formula; space group; method; shear modulus (Hill average) [GPa]; Young's modulus (Hill average) [GPa]; elastic constant C11 [GPa]; elastic constant C12 [GPa]; elastic constant C13 [GPa]; elastic constant C33 [GPa]
BeLi2SiTe4; I-42m; MACE-MPA-0 (machine-learned potential); 12.60; 33.23; 40.77; 28.02; 22.23; 48.27